DFT results

HSE06 predicts that near-interfacial V_O defect with one N atom added, a-HfO2 on a-SiO2 (in the amorphous SiO2, 0.8 Å away from interface 1) (remark: one site in one model; not checked against measurements) has an E_reaction (passivation, N2 reservoir) at E_F = E_midgap of amorphous HfO2, negative for exothermic of -1.15 eV and a ΔE of the reaction defect + NH3 → passivated defect + 3/2 H2 at E_F = midgap of amorphous HfO2 (ΔE < 0 exothermic) of -0.04 eV.

HISS gives the oxygen vacancy with an added nitrogen atom near the interface of Al2SiO5 deposited on GaN(0001) (0.8 Å inside the a-Al2SiO5 layer, measured from interface 1 with the Ga-face (0001) of GaN) (remark: one site in one model; a lower structure may be missing; not checked against measurements) a reaction energy ΔE of passivation by atom exchange with N2 molecules, for a Fermi level in the middle of the GaN band gap (ΔE < 0 if exothermic) of 1.57 eV and a ΔE_r of passivation by NH3 releasing 3/2 H2 (ΔE_r < 0 exothermic), E_F = midgap of GaN of 2.80 eV.